Task: estimate the transition-state theory on RPBE with r2SCAN+rVV10's prefactor result for a single Ag adatom on Cu(100) under 1.5% of biaxial tension (remark: not checked against measurements).
Answer: rate per path of hopping in the easiest direction (25 °C) 1.9e+06 s⁻¹, rate per path of hopping in the easiest direction (100 °C) 3.2e+07 s⁻¹, rate per path of hopping in the easiest direction (250 °C) 7.9e+08 s⁻¹ and rate per path of hopping in the easiest direction (400 °C) 4.7e+09 s⁻¹